Compound	Symmetry	Method	Density of states within about 0.2 eV of the Fermi energy [states/eV per atom]
Hf₂S₃Te	P3m1, no. 156	PBE+D3(BJ)	0.217